compound; symmetry; system; theory; remark; result
Ba2 Ni1 Pt1 Sb2; P-6m2; -; r²SCAN; -; mean atomic volume 29.2 Å³/atom
Cd1 N2 Zr1; P3m1; -; BLYP; -; electron effective mass 0.24 mₑ
Co1 O4 Re1; Cmmm; -; PBEsol+DMFT; -; "largest long-lived d-shell local moment in the paramagnetic state 0.253 Bohr magnetons; max. d-shell μ_inst 1.290 Bohr magnetons; effective mass enhancement 1.244"
C2 Hf3 Sc1 Te2; P3m1; -; vdW-DF-cx; -; E_f -0.96 eV atom⁻¹
S2 Se2 Te2 W3; P3m1; at p = 0.5 GPa; GW (G0W0 from HSE06); doubtful: the step to a band edge, which was taken from another method's bands, may not hold here; theoretical smallest valence-to-conduction band gap at the same k-point 2.156 eV
Ta3Hf3GeSi2; P-62m; -; HSE06; -; theoretical Eg 0.00 eV
N5 Sc4 Y1; I4/m; -; PET-MAD-S 1.6 (machine-learned potential); -; "shear modulus (VRH average) 151.7 GPa; E_VRH 355.1 GPa; elastic modulus C11 383.8 GPa; elastic modulus C12 78.02 GPa; elastic modulus C13 79.19 GPa; elastic modulus C33 375.5 GPa"
As1 Mg1 Rb1; P4/nmm; -; PET-OMAD-S (machine-learned potential); -; minimum optical phonon frequency ω_min at the Γ point (imaginary modes negative) 70.37 1/cm
Se1 Sn1 Sr3; Pm-3m; -; r²SCAN; -; "shear modulus (VRH average) 21.21 GPa; E_VRH 51.94 GPa; elastic modulus C11 85.55 GPa; elastic modulus C12 4.37 GPa; elastic modulus C44 13.30 GPa"
Ag2 Hf1 Rb2 Se4; C222; -; r²SCAN; -; "polycrystalline shear wave velocity 1.447 km s⁻¹; elastic-constant Debye temperature TD 154.1 K"
Cs2 S2 Se1; Cmc21; [001] axis strained uniaxially by -3%; SOGGA11; doubtful: it relaxed to a cell whose proportions differ from the given one's by over 8%; "total energy per atom referenced to zero strain 1.357 meV per atom; tension-positive uniaxial stress -0.204 GPa"
Cr3 Fe5; Cmmm; -; PBEsol+DMFT; -; theoretical Eg 0.00 eV
As2 Ga4 N1 P1; P-4m2; -; MACE-MPA-0 (machine-learned potential); -; E_f -0.24 eV atom⁻¹
K2 S1 Se3 Ta2; P3m1; -; PBEsol; doubtful; "average high-frequency dielectric constant 11.05; zero-frequency electronic refractive index (directional average) 3.324"
Co1 Ir1 Mn1 Sn1; F-43m; [110] axis strained uniaxially by +2%; LDA; -; net magnetic moment μ 1.25 Bohr magnetons per atom
Ag1 Ca1 Pd1 Sn2; C2; -; PBEsol; -; mean atomic volume 23.2 Å³/atom